GGA-PBE run on Mn4FeSb5 (space group Cmcm, orthorhombic) finished: magnetic moment = 0.95 μ_B/atom